Formula; Symmetry; System; Functional; Remark; Result
In4Pd6SnPb; C2/m; -; PET-OMat-S (machine-learned potential); -; E_f -0.42 eV atom⁻¹
NiAs-type BaO; P63/mmc; -; r2SCAN meta-GGA; -; atomic volume 20.5 Å³ per atom
GaBN2; P3m1; (0001)-plane biaxial strain: +2%; HSE06 hybrid DFT; -; calculated energy gap 4.79 eV
Ge3Sn2Se2Te3; C2/m; -; DFT (PBEsol); -; E_f -0.19 eV atom⁻¹
Ni3Cu2Al; C2/m; -; DFT-LDA; doubtful: it includes the strain energy of another functional's geometry; E_f -0.26 eV atom⁻¹
Mg2Zn5Se2Te5; R3m; -; DFT-LDA; doubtful: it includes the strain energy of another functional's geometry; E_f -0.50 eV atom⁻¹
Pb2Sn2S3Te; Cm; -; SevenNet-0 (machine-learned potential); without LO-TO splitting; top zone-centre optical mode 202 cm^-1
CsGeBiI6; P-31m; -; HSE06 hybrid DFT; -; "density 4.335 g/cc; mean NN distance 3.136 Å; length of lattice vector a 8.037 Å; c 16.11 Å"
Nb3B2; P4/mbm; (001)-plane biaxial strain: -1.2%; DFT (PBEsol); -; "electronic DOS in a window of about ±0.2 eV centered on the Fermi energy 0.264 states/eV per atom; ΔE vs. the undeformed cell 6.818 meV/atom; mean in-plane stress σ_∥ (positive = tensile) -6.907 GPa"
BaPbHgO2Cl2; Cm; constrained to the BaPbHgO2Br2 lattice; DD-r2SCANH; -; calculated direct gap E_g,dir 5.351 eV
Rb2ZnPo2; Ibam; -; TPSS; doubtful: it includes the strain energy of another functional's geometry; E_f -0.72 eV atom⁻¹
Ca2TiSe4; Cmmm; -; AM05; doubtful: it includes the strain energy of another functional's geometry; E_f -1.55 eV atom⁻¹
FeCoSi; Pnma; at a pressure of 10 GPa; DFT (PBEsol); -; longest center-to-vertex distance in the Si coordination polyhedron 2.511 Å
Co3Al3Si; R-3m; -; PBEsol+DMFT; -; "largest long-lived d-shell local moment in the paramagnetic state 0.231 Bohr magnetons; instantaneous d-shell moment (maximum over sites) 1.311 Bohr magnetons; quasiparticle mass renormalization 1.480"
CdAl4P4S; R3m; -; DFT (PBEsol); -; hole conductivity effective mass (directional harmonic mean) 0.409 m₀
AuBiTe; C2/c; (001)-plane biaxial strain: +2.4%; DFT (PBEsol); doubtful: it relaxed to a cell whose proportions differ from the given one's by over 8%; atomic volume 28.0 Å³ per atom
Li4HF3; Pm-3m; uniaxial [111] strain of +0.75%; DFT-LDA; -; atomic volume 7.7 Å³ per atom
TlPbGeO3F; P-6m2; at 10 GPa; r2SCAN meta-GGA; -; atomic volume 17.1 Å³ per atom
Ta3Co4Al; P4/mmm; -; SCAN; doubtful: it includes the strain energy of another functional's geometry; E_f -0.27 eV atom⁻¹
NiCu5Pd3; Imm2; -; WC; -; electronic DOS in a window of about ±0.2 eV centered on the Fermi energy 0.664 states/eV per atom
CO2; C2/c; -; r2SCAN+D3(BJ); -; effective mass of electrons 0.70 m₀
TlHgF3; Pm-3m; -; DFT (PBEsol); without LO-TO splitting; top zone-centre optical mode 401 cm^-1
TlHgBr3; Pm-3m; -; r2SCAN meta-GGA; -; "length of lattice vector a 5.533 Å; density 6.319 g/cc; mean NN distance 2.996 Å"
PdAg2F5; C2/m; -; DFT (PBEsol); -; E_f -1.10 eV atom⁻¹